Al3Ga5Sb2As6 (Amm2)
functional: TM
hole effective mass m_h* harmonically averaged over directions: 0.308 m_0

GaHBr (Immm)
functional: LDA
⟨ε_∞⟩: 5.001
long-wavelength index of refraction (isotropic average): 2.236

Au4ZnSc (Cmmm)
functional: PBEsol
theoretical density: 14.63 g/cm3
average distance from each atom to its closest neighbor: 2.799 angstrom
unit-cell edge length a: 4.848 angstrom
b-axis lattice constant: 8.709 angstrom
c lattice constant: 4.830 angstrom
mean distance between the zinc site and the 12 closest atoms: 2.927 angstrom

WP4 (C2/c)
functional: PBEsol
N(E) within ~0.2 eV of E_F: 0.111 states/eV per atom
modulus of rigidity (Hill average): 101.1 GPa
Young's modulus E in the Hill approximation: 248.8 GPa
Voigt-Reuss-Hill Poisson ratio ν_VRH: 0.230
v_L (polycrystal): 6.718 km/s
shear sound speed (polycrystalline): 3.977 km/s